Ag$_8$Ge in #139; DFT (PBEsol); formation enthalpy: 0.03 eV per atom
NiPt$_2$Hf in #139; DFT (PBEsol); formation enthalpy: -0.88 eV per atom
Rh$_2$BaP$_2$ in #139; DFT (PBEsol); formation enthalpy: -1.03 eV per atom
Hf3Mg2 in R-3m; HSE06 hybrid DFT (remark: doubtful: it includes the strain energy of another functional's geometry); formation enthalpy: 0.22 eV per atom
Mg2CdSe2Te in Cmc21; r²SCAN+D3(BJ) (remark: doubtful: it includes the strain energy of another functional's geometry); formation enthalpy: -1.10 eV per atom
CuAuIn4 in P4/mmm; DFT (PBEsol); formation enthalpy: -0.13 eV per atom
D019 Ir$_3$Mo; AM05; formation enthalpy: -0.35 eV per atom
Pt$_3$Ca$_2$Sb in #166; PBEsol+SOC (remark: doubtful: it includes the strain energy of another functional's geometry); formation enthalpy: -0.86 eV per atom
In$_3$PSb$_2$ in #25; r2SCAN meta-GGA; formation enthalpy: -0.25 eV per atom
SnSc$_2$MgO$_6$ in #146; r²SCAN+D3(BJ)-ATM (remark: doubtful: it includes the strain energy of another functional's geometry); formation enthalpy: -3.09 eV per atom
Al$_3$PtRhRu in #38; r2SCAN meta-GGA; formation enthalpy: -1.05 eV per atom
BaMnSi in P4/nmm; rSCAN (remark: doubtful: it includes the strain energy of another functional's geometry); formation enthalpy: -0.36 eV per atom